First-principles data

## tetragonal Au4Mg3Y (space group P4/mmm)
DFT (r2SCAN) results
closest Mg–Au contact distance: 2.85 Å
closest Y–Au contact distance: 2.99 Å